Calculated properties

compound	space group	method	calculated least direct gap [eV]
Cs2IrH5	P4/mmm	r2SCAN	0.97
Na6O8Si2	#1	HSE06	4.48
Na3CuF4	C2	HSE06	4.44
BaO6TeZr	#188	HSE06	4.35